Computed values

vdW-DF-C09 run on IrNiCu₄Ag [Cm] (remark: doubtful: it includes the strain energy of another functional's geometry) finished: ΔH_mix relative to IrNiCu₅ (Cm) and IrNiAg₅ (Cm) = 51.11 meV per atom
HSE06+D3 run on VTe₂H [R3m], nanosheet, 2 layers finished: conduction-band effective mass = 0.50 m_e
r²SCAN+SOC run on Ba₄AgIn [P4/mmm], Cd replacing Ag, 1 in 4 (remark: doubtful: it includes the strain energy of another functional's geometry) finished: substitution energy E_sub = -0.36 eV
DFT-HSE06 run on Na2CN2 [C2/m], (100) surface, 9.5 Å film finished: electron affinity = 1.41 eV
DFT-PBEsol run on MnNi₅ [Cmmm], (100)-oriented surface, 5.2 Å film finished: electron work function = 4.88 eV
r²SCAN+rVV10 run on MgScNiCu [F4̄3m], Cd replacing Sc, 1 in 8 finished: DOS within ~0.4 eV of EF = 0.570 states/eV per atom
DFT-r2SCAN run on MnCoPtGa, (110) film, about 8 Å thick finished: DOS within ~0.2 eV of EF = 0.364 states/eV per atom, near-EF spin polarization = 5.67 %, max. atomic spin moment ms = 4.057 μB
HSEsol run on ordered Cd₀.₂₅Zn₀.₇₅O [I4̄2m], (100)-oriented surface, 11.7 Å film finished: electron affinity = 6.10 eV